DFT results

Compound & Symmetry & Case & Method & d(Zr–O) of the most stretched bond at tensile strain ε = 10% [Å] & d(Zr–O) of the most stretched bond at tensile strain ε = 11.2% [Å] & d(Zr–O) of the most stretched bond at tensile strain ε = 11.6% [Å] & d(Zr–O) of the most stretched bond at tensile strain ε = 11.9% [Å] \\
\hline
zirconium oxide (ZrO$_2$) & No. 14 & baddeleyite, a < b < c, β = 99°, uniaxial tensile stress along [010] & r2SCAN & 2.449 & 2.537 & 2.569 & 2.637 \\